- Ta2Ru3Rh3 in #47: r2SCAN nearest neighbours (Rh–Rh) 2.73 Å, nearest neighbours (Ru–Rh) 2.73 Å, nearest neighbours (Ta–Ru) 2.73 Å